| compound | space group | system | theory | remark | result |
|---|---|---|---|---|---|
| CaIn2Te4 | Cccm | Br substituting for Te (site 2 of 2), 1 in 16 | DFT-LDA | - | calculated largest energy gap near the Fermi level 0.478 eV; calculated highest occupied to lowest unoccupied eigenvalue gap 0.000 eV |
| VNi2Al3 | P4/mmm | (110) surface, 7.8 Å film | GGA-PBEsol | - | calculated energy gap 0.00 eV |
| ordered Mg2Sn0.5Si0.5O4 | P3m1 | neutral O vacancy defect (Vac_O) (site 4 of 4), supercell size: 42 atoms, reference: pure elements | GGA-PBEsol | - | formation enthalpy 3.21 eV |
| (001)-oriented Co8Au surface | I4/mmm | 7.1 Å thick | HISS | doubtful: the cells may be in different spin or electronic states, so their differences needn't come from the stated change | density of states N(E) averaged over approximately E_F ± 0.2 eV 0.140 states/eV per atom; spin polarization around the Fermi energy 53.65 %; maximum site-projected spin moment 2.239 μ_B |
| LaGaAl3 | I4mm | neutral Al vacancy defect (Vac_Al) (5-fold site), supercell size: 45 atoms, reference: pure elements | HSE | doubtful: it includes the strain energy of another functional's geometry | formation enthalpy 0.41 eV |
| Ag5Al7 | P2/m | neutral Ag vacancy defect (Vac_Ag) (next to 6 Ag and 6 Al), Al-rich case, periodic cell with 24 atoms | LAK | doubtful: it includes the strain energy of another functional's geometry | formation enthalpy 0.49 eV |
| TiCrIrZn | F-43m | (110) surface, 6.4 Å film | DFT-LDA | - | work function φ 4.82 eV |
| AgZn2BO4 | I-42m | - | MACE-MPA-0 (machine-learned potential) | without LO-TO splitting | top zone-centre optical mode 828 cm⁻¹ |
| ordered Ge0.4Si0.6 | I4_1 | neutral Li interstitial (Li_i), Ge-rich case, periodic cell with 40 atoms | optB88-vdW | doubtful: it includes the strain energy of another functional's geometry | formation enthalpy 0.58 eV |
| ZrVCuAgGa4 | Pmm2 | - | BEEF-vdW | - | calculated energy gap 0.00 eV |
| PuGa6 | P4/nbm | Al substituting for Ga (5-fold site), 1 in 24 | GGA-PBEsol | not the ground state | unit cell dimension a 5.847 angstrom; lattice constant c 7.601 angstrom; average nearest-neighbor distance at the 5-coordinate dopant site 2.556 angstrom; atomic volume change ΔΩ/Ω_0 0.249 % |
| (10-10)-oriented YPdZn surface | P-62m | 12.5 Å thick | WC | - | work function φ 2.67 eV |
| TaRu5Si4 | P4/mmm | (110) surface, 6.2 Å film | r²SCAN+D3(BJ)-ATM+SOC | - | density of states N(E) averaged over approximately E_F ± 0.2 eV 0.424 states/eV per atom |
| ordered ScInTe1.75Se0.25 | R3m | - | MACE-MPA-0 (machine-learned potential) | - | Debye temperature (elastic) 188.9 K |
| (100)-oriented Nb3WMo2 surface | Cmmm | 9.0 Å thick | GGA-PBEsol | doubtful: the cells may differ in a second way, such as a distortion that only some of them made, so their differences needn't come from the stated change | work function φ 4.53 eV |
| Hf2CuGa | Fm-3m | - | r²SCAN-L | doubtful: it includes the strain energy of another functional's geometry | formation energy -0.27 eV per atom |